{"compound": "tellurium(VI) oxide", "space_group": "R-3c, rhombohedral", "system": "+2.25% shear strain between [0001] and [11-20]", "method": "PBEsol", "E(ε) − E(0) [meV per atom]": 3.039, "stress in shear [GPa]": 3.685}
{"compound": "perovskite barium tin oxide", "system": "+0.75% uniaxial strain along [110]", "method": "PBE+rVV10L", "E(ε) − E(0) [meV per atom]": 0.510, "σ (uniaxial, tension positive) [GPa]": 1.706}